Simulation summary

Compound	Space group	Theory	Remark	Alloy formation enthalpy from the I-42m parent compounds HfZr3O8 and HfTa3O8 [meV atom⁻¹]
HfZrTa2O8	I-4	PBE	doubtful: it includes the strain energy of another functional's geometry	-6.172